LAK ΔSCF on r²SCAN geometries run on InGaZnO₄ with an amorphous structure, Ga atom (neighbours O at 1.92, 1.95, 1.98, 2.00 and 2.03 Å; H at 1.83 Å; nearest metal Zn at 2.85 Å; 1.83 Å from the defect) at interstitial H (charge -1; as H on metal; nearest metals Ga at 1.8 Å, In at 1.9 Å, Ga at 2.7 Å, Zn at 3.0 Å and In at 3.1 Å) (remark: not checked against measurements; a learned potential made the glass; usually not the lowest form at this charge; without the cell's charged background, about 0.2 eV higher per unit of positive charge) finished: EB(Ga 2p) − ⟨EB(Ga 2p, defect-free film)⟩ = -0.42 eV